First-principles data

- α-cristobalite SiO2(101) with 4.9 single silanols per nm², band of the Si-O stretch of OH bonded to Si (mixed with the motion of the slab's own bonds; the higher in wavenumber of 2 such; one mode per cell) at the reacting site after the step O-HfI3* + H2S → O-HfI2(SH)* + HI (earlier: HfI4 binds at O-H and loses I as HI), 1.6 nm² cell: r2SCAN+rVV10 (remark: not checked against measurements; the product may have lower forms) infrared intensity per cell for polarization perpendicular to the surface 2.9 km/mol
- (001) face of silicon (2×1 structure, rest of the surface covered with H), band of the antisymmetric deformation of GeH3 bonded to Ge (mixed with the antisymmetric deformation of GeH3 bonded to Si; 2 modes per cell) at the reacting site after the step Ge2H6(g) → GeH3* + GeH3* (at the two atoms of one dimer (bare Si and bare Ge)), slab model with a cell area of 2.4 nm²: PBEsol (remark: not checked against measurements; the product may have lower forms) infrared intensity per cell for polarization perpendicular to the surface 0.4 km/mol